Simulation summary

[transition-state theory on rev-vdW-DF2//r2SCAN+rVV10] aminated m-HfO2(001) with 3.8 bridging NH2/nm² and 3.8 bridging OH/nm², HfCl4 adsorbed on a full inhibitor layer of aniline (bound by aniline + NH2* → C6H6N* + NH3; 3.8 per nm²), less one molecule per cell,, lateral cell area: 1.06 nm² (remark: not checked against measurements; the slab has a lower form; with estimated vibrations): Arrhenius activation energy Ea,des for desorption of the intact molecule, T = 250 °C = 1.49 eV, decadic logarithm of the molecular desorption rate constant in s⁻¹ at 150 °C = 0.5, decadic logarithm of the molecular desorption rate constant in s⁻¹ at 250 °C = 3.9, decadic logarithm of the molecular desorption rate constant in s⁻¹ at 350 °C = 6.2